Computed values

r2SCAN gives Ta2SnSrO7 (space group I-4m2) a distance to the next valence band of 1.97 eV.
r2SCAN+rVV10 gives Cd2Rb2SeS2 (space group C2/m) a hole mass (along b) of 0.44 m_e, a hole mass (at 3° from a) of 6.8 m_e and a hole mass (at 3° from the normal to the ab plane) of 49 m_e.
r2SCAN+U shifted to the HSE06 gap predicts that FeGdKO3 (space group Cmcm) has a refractive index at 589 nm (along a) of 1.95, a refractive index at 589 nm (along b) of 1.85 and a refractive index at 589 nm (along c) of 1.97.
r2SCAN gives La2Pt4InAl3 (space group P-4m2) an interband ε2 (0.5 eV) of 70, an interband ε2 (0.75 eV) of 51, an interband ε2 (1 eV) of 42, an interband ε2 (1.25 eV) of 19, an interband ε2 (1.5 eV) of 17 and an interband ε2 (2 eV) of 12.
r2SCAN predicts that Al12Rh4Sr3 (space group P63/mmc) has an elastic constant (C11) of 207 GPa, an elastic constant (C12) of 68.5 GPa, an elastic constant (C13) of 48.4 GPa, an elastic constant (C33) of 214 GPa and an elastic constant (C44) of 67.2 GPa.
r2SCAN+U predicts that CrFeCoO4 (space group Imma) has an electron mass (along b) of 6.4 m_e, an electron mass (along c) of 11 m_e and an electron mass (along a) of 13 m_e.
r2SCAN gives AuPt2Ca2 (space group Immm) (remark: metallic, and in good metals electrons carry most of the heat) a bulk over shear modulus of 3.01, a longitudinal sound speed of 3.64 km/s, a transverse sound speed of 1.74 km/s, a mean sound speed of 1.96 km/s, a Debye temperature of 210 K and a minimum lattice thermal conductivity of 0.51 W/(m K).
r2SCAN predicts that Cu3MnS4 (space group I-42m) has a states at the Fermi level of 0.46 per eV per atom.
r2SCAN+rVV10 predicts that CeHCl5 (space group C2/c) has a volume of 26 Å³ per atom.
r2SCAN gives Zr2SbP (space group P63/mmc) a colour CIELAB (L*) of 73, a colour CIELAB (a*) of 0.00, a colour CIELAB (b*) of 1 and a colour CIELAB (C*) of 1.
r2SCAN predicts that RaPdF6 (space group R-3m) has a computed least direct gap of 2.59 eV and a computed band gap with spin-orbit coupling of 2.56 eV.
r2SCAN+rVV10 predicts that Bi6SnCa2 (space group C2/m) has an interband ε2 (3 eV) of 13 and an interband ε2 (5 eV) of 5.5.